Computed values

## PtUO4 (Immm)
r2SCAN+D4 results
density: 9.12 g/cm³
energy above competing phases: 64 meV/atom

## Mg₂OsC₆N₆ (Immm)
r2SCAN+rVV10 results
net moment: 0.0 μB/atom

## Cu₂Te₂I (Immm)
r2SCAN+rVV10 results
width of the hyperbolic range of photon energy: 1.75 eV
chroma C*: 17
lightness L*: 70
redness a*: -6
yellowness b*: 16
least plasma energy over polarisations: 0.71 eV

## Ga₄P₄Se₃S₁₃ (P1)
r2SCAN+rVV10 results
energy above competing phases: 11 meV/atom

## TiNa₂TeO₆ (Fm3̄m)
HSE06 results
calculated least direct gap: 3.56 eV

## CdCuCsTe₂ (I4̄m2)
r2SCAN+rVV10 results
net moment: 0.0 μB/atom

## LiSmSe2 (R-3m), carriers: both
a thermal average over PBEsol's bands (fitted to HSE06's) results
electrons' conductivity mass on HSE06's bands: 0.412 mₑ
holes' conductivity mass on HSE06's bands: 0.673 mₑ

## BePtSi₃ (Cm)
r²SCAN results
net moment: 0.0 μB/atom

## cubic NbKO₃
r²SCAN results
mean electron mass: 0.46 m_e

## Mg3Pt3ZnGe3 (P3m1)
r²SCAN results
calculated band gap: 0.0 eV

## ZnCa₂N (Cmcm)
r2SCAN+rVV10, from the Fermi surface results
mean plasma frequency: 3.05 eV

## Na4P2O7 (P212121)
r²SCAN results
electronic permittivity: 2.22
lowest optical vibration: 41 cm⁻¹
highest vibration at Γ, with the longitudinal shift: 1208 cm⁻¹
polar coupling factor 1/ε∞ − 1/ε0: 0.275

## La₂AsH₃ (P3̄m1), temperature: 300, bands: hse06, carriers: holes, doping: 19
AMSET without the carriers' screening of phonons (r2SCAN's bands fitted to HSE06's, with spin-orbit coupling) results
share of polar phonons in the pure crystal's scattering of holes at 300 K: 76 %
rate at which polar phonons scatter holes in the pure crystal at 300 K: 19.5 per ps
Seebeck coefficient with 10¹⁹ holes per cm³ at 300 K by AMSET: 320 μV/K

## TlC₂N₃ (Cmcm)
optB86b-vdW results
volume: 17 Å³/atom

## Au₃K₃P₂ (R3̄m), temperature: 600, doping: 19
a constant relaxation time in r2SCAN results
Seebeck coefficient with 10¹⁹ electrons per cm³ at 600 K from the bands alone: -401 μV/K
Seebeck coefficient with 10¹⁹ holes per cm³ at 600 K from the bands alone: 511 μV/K

## Rb2SrHfO4 (I-4)
r²SCAN results
volume: 22 Å³/atom

## BiPrO₃ (Pnma)
r²SCAN results
remark: 4f levels left out
calculated band gap: 1.8 eV

## RhGa3 (P42/mnm)
r2SCAN+D4 results
density: 7.61 g/cm³
energy above competing phases: 34 meV/atom
states at Fermi level: 0.14 per eV per atom

## monoclinic Na₂CO₃
HSE06+D3 results
net moment: 0.0 μB/atom

## LiCdF3 (R3c)
r²SCAN results
calculated band gap: 4.5 eV

## RbBr₂F (P4/mmm)
G0W0 with spin-orbit coupling results
calculated band gap: 4.3 eV

## ZnLiNaS₂ (P3m1), temperature: 300
r²SCAN results
lattice thermal conductivity in its best direction at 300 K by the Boltzmann equation in r2SCAN: 4.16 W/(m K)
lattice thermal conductivity in r2SCAN at 300 K in the worst direction: 1.85 W/(m K)
ratio of the lattice thermal conductivity in r2SCAN at 300 K in the best direction to that in the worst: 2.2
mean lattice thermal conductivity with one isotope of each element at 300 K by the Boltzmann equation in r2SCAN: 3.45 W/(m K)
mean width of the phonons, as a share of their frequency, in r2SCAN at 300 K: 2.6 %
share of the heat-carrying phonons' scattering that is by four-phonon collisions at 300 K by the Boltzmann equation in r2SCAN: 9 %

## NbMg₂ScC (P3m1)
r²SCAN results
volume: 18 Å³/atom

## InCsH₄ (R3m)
r²SCAN results
energy of formation: -0.1 eV/atom

## PdCs₂Cl₆ (Fm3̄m)
r2SCAN+rVV10 results
mean electron mass: 0.93 m_e

## AlAsF₆ (R3̄)
r²SCAN results
density: 3.65 g/cm³
energy above competing phases: 188 meV/atom
cohesive energy: 4.35 eV/atom

## Ti₃MgN₄ (R3̄m)
r²SCAN results
shear modulus: 183.3 GPa
Young's modulus: 443 GPa

## InTcTi₂ (P4/mmm)
r²SCAN results
product of λ and the phonons' mean square energy in r2SCAN: 124 meV²
logarithmic mean energy of the phonons that couple in r2SCAN: 21.9 meV
thermodynamic critical field at 0 K: 0 mT

## Al₄ZnNi₂Ti (I4/mmm)
r²SCAN results
net moment: 0.0 μB/atom

## CuSr₂LiSb₂ (P6̄m2)
r2SCAN+rVV10 results
mean electron mass: 0.35 m_e

## YBC (C2/m)
r²SCAN results
energy of formation: -0.6 eV/atom

## Sc₂Sr₃O₅Te (P4/mmm)
r2SCAN+rVV10 results
volume: 17 Å³/atom